r2SCAN+D3(BJ) predicts that TiS2 [P63mc] (on the lattice of SnS2) has an average nearest-neighbor distance of 2.483 Å and an average distance from the Ti site to its 6 nearest neighbors of 2.484 Å. DFT (PBE) gives a sheet of CoSb2Se4 an average nearest-neighbor distance of 2.663 Å, a thickness t measured between outermost atomic centres of 9.615 Å, a unit cell dimension a of 3.893 Å and an average distance from the Se site to its 3 nearest neighbors of 2.646 Å.